{"compound": "GaAl5P6", "space_group": "P31m", "system": "Si substituting for P (site 2 of 3), 1 in 18", "method": "r²SCAN", "lattice constant a [Å]": 6.691, "lattice constant c [Å]": 6.397, "mean distance from the doped site to its 4 nearest neighbours [Å]": 2.422, "change in volume per atom [%]": 0.733}
{"compound": "La-Fe-Sn compound LaFeSn3", "space_group": "I4mm, tetragonal", "method": "r²SCAN", "lattice constant a [Å]": 4.689, "lattice constant c [Å]": 10.90}